First-principles data

[DFT-PBEsol] Hf0.5Zr0.5O2:(La,Cl) in the polar Pca2₁ phase, 6.25% cation-site La and 3.12% anion-site Cl, stress-free, one quasi-random Hf15Zr15La2O62Cl2 cell, single domain, axis 1 the long one and 3 along the polarization as counted from fluorite (remark: not checked against measurements): elastic constant C11 = 339 GPa, elastic constant C22 = 337 GPa, elastic constant C33 = 331 GPa, elastic constant C23 = 116 GPa, elastic constant C13 = 100 GPa, elastic constant C12 = 139 GPa
[r2SCAN+rVV10] polar orthorhombic (Pca21) ZrO2 with Sc on 12.5% of the cation sites and compensating vacancies on 3.12% of the O sites, (111) film at 0% biaxial strain, one quasi-random Zr28Sc4O62 cell, single domain, axis 1 the long one and 3 along the polarization as counted from fluorite (remark: not checked against measurements; the polar phase is strongly distorted): elastic constant C11 = 305 GPa, elastic constant C22 = 388 GPa, elastic constant C33 = 398 GPa, elastic constant C23 = 133 GPa, elastic constant C13 = 98 GPa, elastic constant C12 = 138 GPa